crystal & system & theory & remark & result \\
\hline
amorphous HfO$_2$ with 6.7 OH/nm² after Mo(cht)(CO)$_3$ → Mo(cht)(CO)$_2$* + CO & reaction Mo(cht)(CO)2* + H2 → Mo(cht)(CO)(H2)* + CO (with further changes of bonds), 1.19 nm² supercell & HSE06-D3(BJ)//r²SCAN+rVV10 & not checked against measurements; a higher saddle may lie on the way; a lower path may exist; one patch of a glass that a learned potential made; the precursor's own reaction is doubtful; the reference surface relaxed to a lower form; the surface rearranged as it relaxed & ΔE‡ (from the adsorbed state) 2.51 eV; saddle-point energy relative to the isolated reactants 2.39 eV \\
bare Cu(111) surface & reaction AlHMe2 → AlMe2* + H* (AlHMe2 = hydridodimethylaluminium) at a full inhibitor layer of butanethiol (bound by BuSH → C4H9S* + ½ H2; 6.1 per nm²), 1.48 nm² supercell & rev-vdW-DF2//r²SCAN+rVV10 & not checked against measurements & E(adsorbed products) − E(separated reactants) 0.81 eV \\
bare W(110) surface & reaction [C4H9S]* + AlMe3 → Me* + [C4H9S]AlMe2 (AlMe3 = trimethylaluminium) at a full inhibitor layer of butanethiol (bound by BuSH → C4H9S* + ½ H2; 6.1 per nm²), 1.48 nm² supercell & optB88-vdW//r²SCAN+rVV10 & not checked against measurements & E(adsorbed products) − E(separated reactants) 2.26 eV \\
non-crystalline SiO$_2$ with 4.1 surface OH groups per square nanometer & dicarbonyl(methylcyclopentadienyl)(nitrosyl)molybdenum adsorbed on a full inhibitor layer of bis(dimethylamino)dimethylsilane (bound by SiMe2(NMe2)2 + H* → SiC4H12N* + C2H7N; 2.1 per nm²), less one molecule per cell,, 1.45 nm² surface unit cell, gas-phase pressure of 10 Pa & transition-state theory on ωB97M-V//r²SCAN+rVV10 & not checked against measurements; one patch of a glass that a learned potential made; the reference layer relaxed to a lower form; the slab has a lower form; with estimated vibrations & lg θ$_{eq}$ for molecular adsorption at 250 °C, with no reactions considered -6.3 \\
clean TiN(100) & reaction C3H7O* + H2 → iPrOH + H* at a full inhibitor layer of isopropanol (bound by iPrOH → C3H7O* + ½ H2; 5.0 per nm²), 1.78 nm² supercell & optB88-vdW//r²SCAN+rVV10 & r2SCAN+rVV10 missed its lab check on layers' densities and losses; the reference surface relaxed to a lower form & saddle-point energy relative to the isolated reactants 0.71 eV; largest local barrier along the path, from an on-path minimum 0.61 eV; E(adsorbed products) − E(separated reactants) 0.68 eV; ΔE$_{rxn}$ (separated reactants → separated products) 1.72 eV; desorption energy of the gaseous by-product 1.04 eV \\
bare Ru(10$\bar{1}$0) surface & bis(ethylcyclopentadienyl)ruthenium adsorbed on a full inhibitor layer of aniline (bound by aniline → C6H6N* + ½ H2; 3.3 per nm²), less one molecule per cell,, 0.92 nm² supercell & rev-vdW-DF2//r²SCAN+rVV10 & not checked against measurements; crowded by its periodic images; its electronic state is in doubt; r2SCAN+rVV10's magnetism here may be an artefact & molecular E$_{ads}$, negative for exothermic adsorption -1.11 eV \\